Calculations on a 2D sheet of TiHfGe2Te8 [No. 8] (2 layers thick) with optB88-vdW yield a calculated band gap of 0.42 eV.
Calculations on a (11-20) slab of Al2GaSb3 [No. 156] (d_slab = 4.4 Å) with PBE0@PBE yield a VBM depth below vacuum of 5.71 eV.
With HSE06, we obtain for a (11-20) slab of HgCdSeTe [No. 160] (d_slab = 6.7 Å) a calculated lowest direct bandgap of 1.682 eV.
With PBE, we obtain for Fe2O3 [No. 167] a density of states N(E) averaged over approximately EF ± 0.2 eV of 0.826 states/eV per atom, a spin polarization around the Fermi energy of -96.85 % and a maximum local spin moment of 0.874 Bohr magnetons. As measured, Fe2O3 (R-3c) has an ordered moment of 4.9 μB (hematite, for Fe, bulk).
Calculations on a neutral Pt vacancy (site 2 of 3) in PdPtGe [P1] (27-atom cell) with r2SCAN yield a density of states N(E) averaged over approximately EF ± 0.4 eV of 0.241 states/eV per atom.
With AM05, we obtain for a (110) slab of AlLiH4 [No. 215] (d_slab = 5.7 Å) (remark: doubtful: it includes the strain energy of another functional's geometry) a surface energy σ of 0.06 J m⁻².
With rev-vdW-DF2, we obtain for a 2D sheet of MoSn2Ti2Se10 [No. 5] (1 ML) a vacuum work function of 5.65 eV.
With PBEsol, we obtain for Ga5PAs4 [R3m] an a-axis length of 3.971 Å and a length of lattice vector c of 48.63 Å.
With r²SCAN+rVV10, we obtain for a (010) slab of GaAgSSe [No. 9] (d_slab = 4.1 Å) a VBM depth below vacuum of 6.33 eV.
Calculations on Ba2CuHgS4 [P4/mmm] with LDA (remark: doubtful) yield a density of states N(E) averaged over approximately EF ± 0.4 eV of 0.117 states/eV per atom.
Calculations on a (001) slab of arsenopyrite-type CoSb2 (d_slab = 11.5 Å) with r2SCAN (remark: doubtful: it includes the strain energy of another functional's geometry) yield a surface energy σ of 0.93 J m⁻².
With HSE06, we obtain for a (010) slab of InCu2ScO4 [No. 12] (d_slab = 6.4 Å) an electron affinity of 3.08 eV.